Calculated properties

1. diamond cubic Si (space group Fd-3m), Al on Si's site next to interstitial Fe, charge 0, spin 3/2, about Cs symmetry, nucleus: Si with 3 Si at 2.34 to 2.35 Å, 1 Al at 2.47 Å and 1 Fe at 2.76 Å, 2.76 Å from the atom with the most spin, mean of 2 alike: HSE (remark: the isotropic part lacks core polarization) ²⁹Si HFC Axx (principal value of smallest magnitude) -8.82 MHz, intermediate-magnitude principal value of the ²⁹Si hyperfine tensor -9.26 MHz, ²⁹Si principal hyperfine coupling constant of largest magnitude -10.3 MHz
2. 4H-SiC (space group P6_3mc), W-on-Si substitution, 4H polytype, charge +1, spin 1/2, on the quasi-cubic site of Si, about Cs symmetry, nucleus: Si with 4 C at 1.88 to 1.91 Å, 3.17 Å from the atom with the most spin, mean of 2 alike: HSE (remark: the isotropic part lacks core polarization) ²⁹Si HFC Axx (principal value of smallest magnitude) -16.4 MHz, intermediate-magnitude principal value of the ²⁹Si hyperfine tensor -16.9 MHz, ²⁹Si principal hyperfine coupling constant of largest magnitude -20.0 MHz
3. beta-Si3N4 (space group P63/m), C on N's site next to Ge on Si's site, charge 0, spin 1/2, on the N site with 3 Si at a mean 1.73 Å, about Cs symmetry, nucleus: Si with 4 N at 1.72 to 1.75 Å, 3.45 Å from the atom with the most spin, mean of 2 alike: HSE (remark: the isotropic part lacks core polarization) ²⁹Si HFC Axx (principal value of smallest magnitude) 1.53 MHz, intermediate-magnitude principal value of the ²⁹Si hyperfine tensor 2.92 MHz, ²⁹Si principal hyperfine coupling constant of largest magnitude 2.97 MHz
4. α-quartz SiO2 (space group P3221), Mg on Si's site next to a vacancy of O, charge -1, spin 1/2, about C1 symmetry, nucleus: Si with 3 O at 1.61 to 1.62 Å, with the most spin: HSE (remark: the isotropic part lacks core polarization) ²⁹Si HFC Axx (principal value of smallest magnitude) -939 MHz, intermediate-magnitude principal value of the ²⁹Si hyperfine tensor -940 MHz, ²⁹Si principal hyperfine coupling constant of largest magnitude -1102 MHz